First-principles data

Crystal  Space group  Case  Functional  Remark  Surface energy [J/m²]
Al1 Mg1 Ni2  Fm-3m  (1 1 0) surface plane, 4.1 Å film  HSE06  doubtful: it includes the strain energy of another functional's geometry  1.32
Co1 Ti2  I4/mcm  (1 0 0) surface plane, 11.6 Å film  r2SCAN  -  2.38
Ag2 Mg6 Pt1  P-3m1  (10-10) surface plane, 8.1 Å film  r2SCAN+SOC  doubtful: it includes the strain energy of another functional's geometry  0.93
Co1 Mg1 Sc2  P4/mmm  (1 1 0) surface plane, 4.4 Å film  PBEsol  -  1.19